First-principles data

| formula | system | theory | remark | result |
|---|---|---|---|---|
| thermal ALD cycle Co(CH2CHCH2)(CO)3 → purge → SiH4 → purge for CoSi2 on the Si-terminated (111) surface of CoSi2 | doses: 10 Pa for 2 s then 100 Pa for 10 s, with 5 s purges | a mean-field microkinetic model on r2SCAN+rVV10//rev-vdW-DF2 (worse than guessing on published processes) | this model missed its lab check; growth from the precursor alone may be false; the model has no sink for the precursor's carbon, so any that stays limits growth; no growth of CoSi2, with solid SiC favoured; that may be false, as this functional puts deposition too far uphill; not yet steady | net Co deposition per ALD cycle at 100 °C 0.040 atoms/nm²; net Si deposition per ALD cycle at 100 °C 0.081 atoms/nm² |
| thermal ALD, film: CoSi, starting surface: CoSi(100), mixed Co/Si termination, pulse sequence: Co(CH2CHCH2)(CO)3, SiH3CH3 | doses: 10 Pa for 2 s then 100 Pa for 10 s, with 5 s purges | a mean-field microkinetic model on rev-vdW-DF2 (worse than guessing on published processes) | this model missed its lab check; growth from the precursor alone may be false; the model has no sink for the precursor's carbon, so any that stays limits growth; unlimited, CVD-like growth from an endless supply of gas, off the film's composition, with solid C favoured | net Co deposition per ALD cycle at 300 °C 2.5 atoms/nm²; net Si deposition per ALD cycle at 300 °C 5.1 atoms/nm²; net Co deposition per ALD cycle at 400 °C 4.9 atoms/nm²; net Si deposition per ALD cycle at 400 °C 9.9 atoms/nm² |